optB88-vdW//rev-vdW-DF2 gives SiH(CH<sub>3</sub>)<sub>3</sub>* → SiH(CH<sub>3</sub>)<sub>2</sub>* + CH<sub>3</sub>* on Ir(111) precovered with 11.6 F atoms/nm² (1.03 nm² surface supercell) (remark: the same calculation in rev-vdW-DF2 missed its lab check on clean surfaces' barriers; any barrier to entering the layer is left out; only an estimate, as no saddle converged) an energy of the transition state relative to the gas-phase reactant of -1.60 eV.
TASK predicts that a C dangling bond (backed by three C, a C on a Si site of the top layer) with added O near the interface of SiO2 on the polar faces of 4H-SiC (model 4) (at a depth of 1.1 Å in 4H-SiC, measured from interface 1 between its Si face (0001) and SiO<sub>2</sub>) (remark: one site in one model; a lower structure may be missing; the passivant also bonds to other atoms; the defect moves or rebonds away from this site; the same calculation in HSE06 missed its lab check) has a transition level above valence band of 4H-SiC (+1/0) of 0.17 eV.
r²SCAN with HSE06 band edges gives a C substitutional on O in baddeleyite-type hafnium oxide (4e site, 3×Hf + 1×O coordination, d<sub>avg</sub> = 2.19 Å, optimal growth limit for incorporation, with μ_C − μ_C(elemental) = 0 eV and μ_O − μ_O(elemental) = -4.62 eV) (remark: an unsure finite-size correction; not checked against measurements) a formation energy with Fermi level at valence band top (charge +6) of -9.80 eV and a formation energy with Fermi level at valence band top (charge +5) of -7.37 eV.
r2SCAN gives H at an interstitial site next to a Si substitutional on Al in rhombohedral lanthanum aluminate (charge 0, C1 symmetry, local vibrational mode: the highest of 3) (remark: may depend on the cell's size and k-points) a share of the mode's kinetic energy (on the defect's H) of 0.99 and an angle of the motion from the c axis (for the defect's H) of 56 degrees.
transition-state theory with Eckart tunneling on CCSD(T)//ωB97X-D3(BJ) gives the gas-phase abstraction pathway from SiCl(CH<sub>3</sub>)<sub>3</sub> + Br to SiCl(CH<sub>2</sub>)(CH<sub>3</sub>)<sub>2</sub> + HBr (remark: this method's rates of abstraction were about tenfold off measurements; a lower saddle may exist; its basis overbinds saddles with such heavy atoms, so the barrier is probably too low) a log10 of the rate constant in cm³ molecule⁻¹ s⁻¹ (100 °C, high-pressure limit) of -19.0, a log10 of the rate constant in cm³ molecule⁻¹ s⁻¹ (200 °C, high-pressure limit) of -17.4, a log10 of the rate constant in cm³ molecule⁻¹ s⁻¹ (300 °C, high-pressure limit) of -16.3 and a log10 of the rate constant in cm³ molecule⁻¹ s⁻¹ (400 °C, high-pressure limit) of -15.5.
PBEsol on HSE06 geometries predicts that vanadium (V, which isn't a vacancy) on Zr's site in monoclinic ZrO2 (P21/c) (charge -1, spin 1, about C1 symmetry, nucleus: Zr with 7 O at 2.08 to 2.27 Å, 3.42 Å from the atom with the most spin) has a net spin on the atom (in its Voronoi cell) of 0.004 electrons.
RPBE//rev-vdW-DF2 predicts that SiH2I adsorbed on Si-terminated IrSi(011) (axes b < a < c) precovered with 19.1 Ir per nm² (1.57 nm² cell) (remark: the same calculation in rev-vdW-DF2 missed its lab check on clean surfaces; the surface itself rearranges; an adsorbed state may be short-lived) has a formation energy (against SiH4(g), HI(g) and H2(g)) of -2.07 eV.
r²SCAN+rVV10 gives the reaction Ni* + 2 F* + 2 Ga(NMe2)3(g) → Ni vacancy + Ni(NMe2)2(g) + 2 GaF(NMe2)2(g) at a top Ni atom (originally bonded to 5 F) on NiF2(110) (1.20 nm² cell) (remark: this method missed its lab check on which materials etch; its electronic state is in doubt) an overall reaction energy per atom removed of 4.73 eV.
r²SCAN+rVV10 gives the reaction O-H* + GaMe3 → O-GaMe2* + CH4 (first ligand exchange) on hydroxylated α-Al<sub>2</sub>O<sub>3</sub>(0001) surface with 5.1 nm⁻² terminal and 5.1 nm⁻² bridging OH (1.37 nm² surface cell) (remark: this method missed its lab check on barriers; includes a rearrangement after desorption) an overall barrier (largest rise from any state to a later one, desorption included) of 0.74 eV.
RPBE//r²SCAN+rVV10 predicts that the reaction O-H* + WF6 → O-WF5* + HF (first ligand exchange) on α-quartz SiO2(0001) with 9.7 geminal silanols per nm² (1.44 nm² surface cell) (remark: r2SCAN+rVV10 missed its lab check on barriers; a lower path may exist) has an activation barrier (from the adsorbed state) of 1.52 eV, a transition-state energy (relative to the separated reactants) of 1.72 eV, a reverse barrier (from an intermediate) of 0.34 eV and an overall barrier (largest rise from any state to a later one, desorption included) of 1.72 eV.
ωB97M-V/SMD//B3LYP-D4 gives Si nitride Si-N scission by HF (Si(NH<sub>2</sub>)<sub>3</sub>-NH<sub>2</sub> cluster, aqueous phase) (6 additional explicit water molecules, 1 M etchant, associative mechanism) (remark: this method missed its lab check; ωB97M-V's Si-N barriers are far below those from measured etch rates) a gas-phase electronic part of the Gibbs energy barrier at 25 °C of 60.7 kJ/mol, a continuum solvation part of the Gibbs energy barrier at 25 °C of -40.6 kJ/mol, a zero-point part of the Gibbs energy barrier at 25 °C of 2.3 kJ/mol, a thermal enthalpy part of the Gibbs energy barrier at 25 °C of -2.9 kJ/mol and an entropic (-TΔS) part of the Gibbs energy barrier at 25 °C of 5.5 kJ/mol.
rev-vdW-DF2 on r²SCAN+rVV10 geometries predicts that the reaction Si-N + CH3OH → Si-OCH3 + H-N of one molecule with one Si-N bond in amorphous SiBCN with 8 at.% H (Si<sub>28</sub>B<sub>24</sub>N<sub>54</sub>C<sub>8</sub>H<sub>10</sub> model) (a single typical 1.79 Å bond between the attacked Si (bound to 4 N) and the leaving N (bound to 3 Si, angles to the bond 114° and 132°)) (remark: the same calculation in r2SCAN+rVV10 missed its lab check on reaction energies; the glass is a bond-switching model; other bonds change too; this glass's gap and easiest reactions may be those of defects; the attacked bond doesn't fully break) has a reaction energy (from the free gas and the empty glass, negative if favourable) of 1.73 eV.